With RPBE//rev-vdW-DF2, we obtain for the reaction Ru(acac)2(CO)2* + O* → Ru(acac)2(CO)* + CO2* on Ru(10-15) (acac: acetylacetonate) (remark: this method puts whole depositions too far uphill) a ΔE_rxn (species adsorbed separately) of -1.28 eV.